Computed values

A 2D slab of SnPtSSe3 (Pm) (1 layer) was studied in rev-vdW-DF2, where its mean nearest-neighbour distance equals 2.509 angstrom, its height difference Δz between the highest and lowest atoms equals 3.094 angstrom, its cell parameter a equals 3.736 angstrom and its b equals 6.455 angstrom. Within PBEsol, the (11-20) facet of dititanium nitride (Ti2N) (R-3m) (4.5 Å film) is found to have a mean nearest-neighbour distance of 1.957 angstrom, a slab thickness d between the centres of the outermost atoms of 2.907 angstrom and a minimum nearest-neighbour distance of 1.918 angstrom.